DFT results

With r²SCAN+rVV10, we obtain for the (33-1) surface of HgZn2Se3 (Cc) a γ_surf of 0.46 J/m^2.
Calculations on cubic Ta2Ir6B (Fm-3m, #225) with r²SCAN yield a magnetic moment per atom of 0.00 μB/atom.